We ran r²SCAN on the (010) orthorhombic Ga2La2O7Sr surface (Ama2) and found that its surface energy σ is 1.24 J m⁻². When the (201) monoclinic Ca4SSe4Sn surface (C2/m) is calculated with r²SCAN, the surface energy σ is 0.43 J m⁻². We ran r²SCAN on the (211) cubic As6Li4Pt7 surface (Im-3m) and found that its surface energy σ is 0.80 J m⁻². We ran r²SCAN on the (001) orthorhombic B2FeNiW2 surface (Pmn21) and found that its surface energy σ is 3.12 J m⁻². We ran r2SCAN+rVV10 on the (110) cubic As26CsLa27 surface (Pm-3m) (remark: perhaps lowered by a distortion) and found that its surface energy σ is 0.83 J m⁻². We ran r²SCAN on the (201) tetragonal AlSb surface (P42/mnm) and found that its surface energy σ is 0.56 J m⁻². When the (100) cubic Be7Co4SiTi3 surface (Fm-3m) (spin-restricted) is calculated with r²SCAN, the surface energy σ is 2.59 J m⁻². We ran r2SCAN+rVV10 on the (110) tetragonal HgInS6ScSn surface (I41md) and found that its surface energy σ is 0.50 J m⁻².